Compound	Space group	System	observed	Method	Remark	Result
ordered Cs0.5Li1.5S	P-3m1	(0001) biaxial strain, ε = +1%	-	r2SCAN	-	m_e* 0.45 m_0
RbFeF3	Pm-3m	-	ordered moment = 4.6 μB (for Fe)	RPBE	not the ground state	highest spin moment of any atom 3.574 μB
Rb3Mn8O17	Cm	-	-	r2SCAN	-	highest spin moment of any atom 3.110 μB
Cd2Hg5S7 (cadmium mercury sulfide)	R3m	-	-	Stillinger-Weber (force field)	-	average volume per atom 25 Å³/atom
rock-salt SrO	Fm-3m	pressure: 10 GPa	SrO (Fm-3m) at ambient pressure: band gap = 5.8 eV	GW (G₀W₀@LDA)	-	calculated energy band gap 5.3 eV
Ti8N5 (titanium nitride)	P-4m2	(100)-plane biaxial strain: +1.5%, cell clamped out of plane	-	PET-MAD-S 1.6 (machine-learned potential)	-	E(ε) − E(0) 7.613 meV atom⁻¹; average in-plane stress (tensile positive) 6.816 GPa
BiTeCl	P63mc	+0.8% biaxial strain in the (0001) plane	-	r²SCAN+D3(BJ)	-	E(ε) − E(0) 0.529 meV atom⁻¹; average in-plane stress (tensile positive) 0.443 GPa
BC2N	Pmm2	-	BC2N (phase not stated): band gap = 2.0 eV	GW (G₀W₀@PBE)	-	calculated energy band gap 3.0 eV
Hf2TiMoSi4 (hafnium titanium molybdenum silicide)	Pmmm	-	-	PW91	-	density of electronic states g(E) within roughly 0.2 eV on either side of the Fermi level 0.599 states/eV per atom
Ca4ZnO5 (calcium zinc oxide)	I4/mmm	-1.5% [001] uniaxial strain	-	PBE	-	length of lattice vector a 3.398 Å; cell parameter along the c axis 23.14 Å; density 3.801 g/cm3; average nearest-neighbor distance 2.252 Å; shortest bond length from O to its first coordination sphere 2.151 Å; distance from O to its farthest first-shell neighbor 2.433 Å
AgCuAl2	Pmm2	+1.5% uniaxial strain along [001]	-	PBE	-	calculated energy band gap 0.0 eV
SiPb	P63mc	-	-	PBE	-	density 6.360 g/cm3; average nearest-neighbor distance 2.708 Å; length of lattice vector a 4.419 Å; cell parameter along the c axis 7.264 Å; mean distance d_avg of the 4 nearest atoms from the Pb site 2.712 Å